DFT results

Calculations on F_O in baddeleyite (zirconium dioxide) (charge 0, spin 1/2, on the O site with 3 Zr at a mean 2.09 Å, about C1 symmetry, nucleus: Zr with 7 O at 2.06 to 2.25 Å, 3.41 Å from the atom with the most spin) with DD-PBE0 on HSE06 geometries (remark: hardly checked against measurements for such a metal; much of the isotropic part may be the PAW potential's error; the isotropic part is numerically unsure by about 3 MHz; the orbital term is left out, and may be large; the isotropic part lacks core polarization) yield an isotropic ⁹¹Zr HFCC of -5.83 MHz.
Calculations on Fe_Hf in HZO (space group Pc, no. 7) (polar orthorhombic phase, Hf and Zr in alternate (001) planes, charge -1, spin 5/2, about C1 symmetry, nucleus: Zr with 7 O at 2.02 to 2.29 Å, 3.59 Å from the atom with the most spin) with HSE06 (remark: hardly checked against measurements for such a metal; the isotropic part is numerically unsure by about 3 MHz; the isotropic part lacks core polarization) yield an isotropic ⁹¹Zr HFCC of -1.39 MHz.